Calculated properties

r²SCAN+rVV10 gives W(110) on BaWO4(001) (scheelite structure) (remark: this method failed a lab check: a work of adhesion's change between two substrates) a work of separation of 1.34 J/m², a work of adhesion (at most twice the metal's surface energy) of 1.34 J/m² and a contact angle of 131 degrees. r²SCAN+rVV10 gives Pm-3m FeCo(110) on Im-3m Fe(110) a work of separation of 5.96 J/m², a shortest distance across of 2.45 Å and a contact potential of -0.03 eV.